First-principles data

rev-vdW-DF2 run on Mo_6 on the α-cristobalite SiO2(101) surface, surface F concentration 4.9 nm⁻², lowest-energy isomer identified, without surface reaction (remark: the same calculation in r2SCAN+rVV10 missed its lab check; rests on an intact structure that is metastable against reacting with the surface) finished: energy per atom to break the cluster up completely into isolated adatoms on the surface = 3.69 eV, energy cost of splitting off one atom as an isolated adatom = 4.90 eV, formation energy per atom with respect to bulk metal = 2.87 eV, binding energy per atom relative to free atoms (positive = bound) = 3.89 eV, fragmentation energy into adsorbed clusters of 4 and 2 atoms = 5.20 eV, fragmentation energy into adsorbed clusters of 3 and 3 atoms = 6.85 eV
ωB97M-V//r2SCAN+rVV10 run on GaEt3 adsorbed on bare β-Ga2O3(010), coverage 0.73 per nm², reacted: split into GaC4H10 (on O) and C2H5 (on Ga), 1 Ga-C bond opened (remark: not checked against measurements; the surface is metastable, as it has a lower form; other products may be lower) finished: adsorption energy with surface reaction, referenced to the gas-phase molecule (exothermic negative) = -3.89 eV
optB88-vdW//r2SCAN+rVV10 run on non-crystalline Al2O3 with 7.2 surface OH groups per square nanometer, reaction O-[C4H12NSi]* + MoCl5 → O-MoCl4* + [C4H12NSi]Cl at a full inhibitor layer of bis(dimethylamino)dimethylsilane (bound by SiMe2(NMe2)2 + H* → SiC4H12N* + C2H7N; 1.8 per nm²), 1.11 nm² surface unit cell (remark: not checked against measurements; an unconfirmed saddle; one patch of a glass that a learned potential made; other bonds change too; the slab has a lower form) finished: ETS − E(separated reactants) = 0.25 eV, energy barrier with respect to the adsorbed state = 1.08 eV
r2SCAN+rVV10 run on H-covered Si(001)-2×1 with unrebonded SB steps, reaction H* + H* → H2(g) (recombinative desorption) at two neighbouring atoms of a step's edge (Si-H and Si-H), 4.73 nm² cell (remark: this method missed its lab check on barriers; a spin crossing wasn't calculated) finished: activation energy = 2.41 eV, overall barrier height, largest energy difference between any state and a later, higher one, counting desorption = 2.41 eV
RPBE ΔSCF on r2SCAN+rVV10 geometries run on bare (100) face of TiN, surface Ti atom (bonded to 5 N, and to Cl of the adsorbate; level with the adsorbate-free surface's top heavy atom) beside reacted SiMe3Cl (split into C3H9Si (on N and Ti) and Cl (on Ti)), at a coverage of 0.86/nm² (remark: its lab check passed, but had no case like this; its calibration, in a metal, may not carry over; other products may be lower) finished: Ti 2p3/2 binding energy (referenced to the Fermi level, calibrated to one measured line) = 455.10 eV
DFT (r2SCAN) run on a-In–Ga–Zn–O with cation ratio In:Ga:Zn = 3:2:1, Ga atom (bonded to 6 O; 3.79 Å from the defect) at interstitial H (charge +1; as a hydroxyl; nearest metals In at 2.6 Å, Ga at 2.6 Å, In at 2.8 Å, In at 3.1 Å and In at 3.1 Å) (remark: not checked against measurements; a learned potential made the glass; includes a lasting rearrangement of the glass; without the cell's charged background, about 0.2 eV higher per unit of positive charge; with the core hole its sign may differ) finished: Ga 1s binding energy shift without final-state effects, relative to the Ga average in the defect-free film = -0.30 eV, ΔEB(Ga 1s, initial state) with respect to the same site in the defect-free cell = -0.03 eV
transition-state theory with Eckart tunneling on ωB97M-V//ωB97X-D3(BJ) run on vapor-phase conversion of Rh(CH2CHCH2)(CO)2 to Rh(N(CH3)2)(CO)2 by ligand exchange with SiH3N(CH3)2 (byproduct SiH3CH2CHCH2) (remark: not checked against measurements) finished: log₁₀ of the second-order rate constant (cm³ molecule⁻¹ s⁻¹) in the infinite-pressure limit at 100 °C = -34.7, log₁₀ of the second-order rate constant (cm³ molecule⁻¹ s⁻¹) in the infinite-pressure limit at 200 °C = -30.9, log₁₀ of the second-order rate constant (cm³ molecule⁻¹ s⁻¹) in the infinite-pressure limit at 300 °C = -28.4, log₁₀ of the second-order rate constant (cm³ molecule⁻¹ s⁻¹) in the infinite-pressure limit at 400 °C = -26.6
HSE06 on r2SCAN geometries run on amorphous In-Ga oxide (In:Ga = 3:1), O atom (bonded to 2 In and 1 Ga; to 2 In and 2 Ga without the defect; 2.46 Å from the defect) at an O vacancy holding one H (charge +1; as H on metal; the missing O was bonded to 3 In and 1 Ga; nearest metals Ga at 1.8 Å, In at 2.3 Å, In at 2.4 Å, In at 2.8 Å and In at 3.7 Å) (remark: such values missed their lab check; a learned potential made the glass) finished: NQCC C_Q for ¹⁷O = 5.68 MHz